Computed values

Crystal & Symmetry & Case & Method & Remark & Result \\
\hline
AgCs$_2$Cl$_7$ & I4/mmm & - & PBEsol+D3(BJ) & doubtful & hole mass (harmonic mean over directions) 1.640 m_e \\
Ba4SbTe2Cl & I4/mmm & - & N12 & - & hole mass (harmonic mean over directions) 0.384 m_e \\
Sn5PbO8 & P-1 & - & r2SCAN+rVV10 & - & hole mass (harmonic mean over directions) 0.846 m_e; energy of mixing from Sn3O4 and Pb3O4 in the P21/c structure 108.8 meV/atom \\
Re2 S1 Te3 & P1̄, #2 & two-dimensional crystal, 2-layer & rVV10 & - & hole mass (harmonic mean over directions) 1.702 m_e \\
Pb$_6$Ca$_4$As$_6$O$_{24}$BrCl & P-3 & - & HISS & doubtful & hole mass (harmonic mean over directions) 2.443 m_e \\
GaIn$_2$PAs$_2$ & Pm & - & DFT (r2SCAN) & - & hole mass (harmonic mean over directions) 0.092 m_e; shear modulus (Hill average) 35.46 GPa; Young's modulus (Hill average) 90.08 GPa; energy of mixing from In3PAs2 and Ga3PAs2 in the Pm structure 22.20 meV/atom; Poisson's ratio (Hill average) 0.270; Vickers hardness (empirical estimate) 5.354 GPa \\
ScCuOS & R-3m & - & BEEF-vdW & - & hole mass (harmonic mean over directions) 0.932 m_e \\
Sb$_4$SiSe$_4$S$_4$ & Imm2 & - & MS2 & doubtful & hole mass (harmonic mean over directions) 0.580 m_e \\